crystal  space group  method  remark  enthalpy of mixing ΔH_mix from the F-43m end members CuBr and AgBr [meV/atom]
Cu3AgBr4  P-43m  LDA  -  8.548
CuAg3Br4  P-43m  r²SCAN+D3(BJ)  doubtful: it includes the strain energy of another functional's geometry  2.440